We ran DFT (r2SCAN) on orthorhombic AgSn5 (space group Cmmm) and found that its reflectance (450 nm) is 84 %, its reflectance (550 nm) is 82 %, its reflectance (633 nm) is 82 % and its reflectance (650 nm) is 81 %. When monoclinic Ca2AlRuO6 (space group C2/m) is calculated with DFT (r2SCAN), the largest spin moment within a sphere is 1.51 μB. We ran DFT (r2SCAN) on orthorhombic ZrMnFe (space group Imma) and found that its nearest neighbours (Fe–Fe) is 2.49 Å, its nearest neighbours (Mn–Fe) is 2.53 Å and its nearest neighbours (Zr–Fe) is 2.94 Å. When monoclinic RbBa2CrBr8 (space group P2/m) is calculated with hybrid DFT (HSE06), the theoretical least direct gap is 3.03 eV.